Calculated properties

Se_S (next to 1 Mo and 2 Ta) in TaMoS4 (tantalum molybdenum sulfide) (space group Pmmn) (1 in 16) was studied in optB88-vdW, where its density of states within about 0.4 eV of the Fermi level equals 0.417 states/eV per atom. Within PBE, Ni_Pt^0 in PtNiTe2 (platinum nickel telluride) (space group R3m) (under +1.5% of biaxial strain in the (0001) plane, 28-atom cell) is found to have a density of states within about 0.4 eV of the Fermi level of 0.543 states/eV per atom. Within r2SCAN, AuInTe2 (gold indium telluride) (space group R3m) (remark: doubtful) is found to have a density of states within about 0.4 eV of the Fermi level of 0.195 states/eV per atom. Within PBEsol, V_Pd^0 in Pt3PdSi4 (platinum palladium silicide) (space group Pm) (32-atom cell) is found to have a density of states within about 0.4 eV of the Fermi level of 0.266 states/eV per atom. Within RPBE, TiAgAl2 intermetallic (space group P4/mmm) is found to have a density of states within about 0.4 eV of the Fermi level of 0.508 states/eV per atom. Within PBEsol, Sn_As in SrPd2As2 (strontium palladium arsenide) (space group I4/mmm) (1 in 10) is found to have a density of states within about 0.4 eV of the Fermi level of 0.431 states/eV per atom. Br_S (8-fold site) in KCu4S3 (potassium copper sulfide) (space group P4/mmm) (1 in 12) was studied in PBEsol (remark: doubtful), where its density of states within about 0.4 eV of the Fermi level equals 0.330 states/eV per atom. RhCo3 intermetallic (space group P-6m2) was studied in PBEsol, where its density of states within about 0.4 eV of the Fermi level equals 1.128 states/eV per atom, its spin polarisation near the Fermi level equals -24.73 % and its largest spin moment on one atom equals 1.718 μB.